DFT results

monoclinic ordered TaWGe0.5Si3.5 [Cm] by MACE-MPA-0 (machine-learned potential) => E_form -0.33 eV atom⁻¹
cubic ordered Ba0.5Sr0.5Pb3 [Fm-3m] by DFT-r2SCAN => E_form -0.46 eV atom⁻¹
monoclinic Tl2ZnI3Cl [P21] by DFT-PBE => E_form -0.86 eV atom⁻¹
CaV2O6 [C2/m] by DFT-PBE => E_form -2.64 eV atom⁻¹; vs experiment: formation enthalpy -2329.3 kJ/mol, or -2.6824 eV/atom (single crystal, 298 K)